Formula, Space group, Method, Bulk elastic modulus [GPa]
PdTa2Si2, Immm, GGA-PBEsol, 223
AlNi2Pd, P4/mmm, PET-OMat-S (machine-learned potential), 179
Hf3C2N, P-3m1, MACE-MPA-0 (machine-learned potential), 273
ZrHfGe2Sb2, Imma, GGA-PBEsol, 110
P2Te2S, R-3m, HSE06+D3(BJ), 53
Sc3Gd3TeO12, R3, GGA-PBEsol, 152
AlGaSrSe4, P4/nbm, PET-OMat-S (machine-learned potential), 26
Sc4TiVCo6, C2/m, GGA-PBEsol, 139
LaBa3N4, I4/mmm, GGA-PBEsol, 72
Ga2CaS2Te2, C2, GGA-PBEsol, 31
ZnPt2Au, I-4m2, GGA-PBEsol, 211
InZnHf2, P4/mmm, GGA-PBEsol, 113
ZrSnNa2Se4, P2/m, PET-OMAD-S (machine-learned potential), 38
Ag3LiPd4Zr4, Imm2, PET-OMat-S (machine-learned potential), 111
Zn3Mg2SSe4, R3m, PET-OMat-S (machine-learned potential), 53
Zn3TeN4, I-42m, HISS, 163
Mg5S2Te3, I-4m2, GGA-PBEsol, 42
Mg4SiGeO8, P3m1, PET-OMat-S+D3(BJ) (machine-learned potential), 117
BiInCl6, P312, rVV10, 13
TaCaO3, R3c, GGA-PBEsol, 165
CsIBr2, R-3m, PBEsol+D4, 13
Ga4PBi2Sb, R3m, PET-OMAD-S (machine-learned potential), 48
Ga2CdO4, Imma, GFN1-xTB (tight binding), 90
HgZnCd4Se6, Cm, Stillinger-Weber (force field), 56